Computed values

Within HISS, InGa2AlN2P2 [Pm] is found to have an energy relative to the composition-weighted average of Ga3AlN2P2 and In3AlN2P2 in their Amm2 forms of 18.75 meV atom⁻¹.
Within HSE, In2GaAlN2P2 [No. 38] is found to have an energy relative to the composition-weighted average of Ga3AlN2P2 and In3AlN2P2 in their Amm2 forms of -0.705 meV atom⁻¹.